Simulation summary

Task: estimate the transition-state theory on optB88-vdW//r²SCAN+rVV10 result for the reaction O-H* + Hf(NO3)4 → O-Hf(NO3)3* + HNO3 at a full inhibitor layer of bis(dimethylamino)dimethylsilane (bound by SiMe2(NMe2)2 + H* → SiC4H12N* + C2H7N; 1.7 per nm²) on amorphous HfO2 surface with an OH density of 6.7 nm⁻² (at a gas pressure of 10 Pa, in a 1.19 nm² simulation cell) (remark: not checked against measurements; an unconfirmed saddle; one patch of a glass that a learned potential made; with estimated vibrations).
Answer: log10 of the net rate per site in s⁻¹, ignoring competing reactions (150 °C) 4.1, log10 of the net rate per site in s⁻¹, ignoring competing reactions (250 °C) 4.0 and log10 of the net rate per site in s⁻¹, ignoring competing reactions (350 °C) 3.8

Task: estimate the transition-state theory on HSE06-D3(BJ)//r²SCAN+rVV10 result for the reaction RuCp2 → Ru(C5H5)* + C5H5* (opening one of the surface's Si-O bonds; RuCp2 = bis(cyclopentadienyl)ruthenium) on low-cristobalite SiO2(101) carrying 4.9 surface-bound Cl per nm² (at a gas pressure of 10 Pa, in a 1.63 nm² simulation cell) (remark: r2SCAN+rVV10 missed its lab check on sticking probabilities; other bonds change too; the product can fall back, so it assumes a further step that takes 1 s; with estimated vibrations).
Answer: log10 of the net rate per site in s⁻¹, ignoring competing reactions (150 °C) -75.5, log10 of the net rate per site in s⁻¹, ignoring competing reactions (250 °C) -63.4, log10 of the net rate per site in s⁻¹, ignoring competing reactions (350 °C) -55.2 and log10 of the net rate per site in s⁻¹, ignoring competing reactions (450 °C) -49.3